When LaCoO2 (R-3m, rhombohedral) is calculated with GGA-PBE, the volume is 18.3 Å³/atom.
When TbPtBi (P63mc) is calculated with r2SCAN meta-GGA, the shear modulus is 37.1 GPa and the Young's modulus is 97.1 GPa.
We ran PBEsol, at 300 K with vibrations on NaNi2AlO6 (C2/m, monoclinic) and found that its volume at 300 K with vibrations by PBEsol is 11.64 Å³ per atom.
We ran r2SCAN+U on KCoO2 (P4/mmm, tetragonal) (remark: the magnetic order is undecided) and found that its net magnetic moment is 0.80 μB/atom.
When Ra3AgO4 (Pmmm) is calculated with r2SCAN meta-GGA, the density is 8.55 g/cm³, the cohesive energy is 4.38 eV/atom and the states at Fermi level is 0.081 per eV per atom.
We ran GGA-PBE on YFe2Ni2 (I4/mmm, tetragonal) and found that its volume is 15.3 Å³/atom.
We ran r2SCAN meta-GGA on MAB phase Mo2AlB2 and found that its net magnetic moment is 0.00 μB/atom.
When GdPt2Pb (P63/mmc, hexagonal) is calculated with GGA-PBE, the density is 14.30 g/cm³, the energy above competing phases is 78 meV/atom, the cohesive energy is 5.17 eV/atom and the states at Fermi level is 0.56 per eV per atom.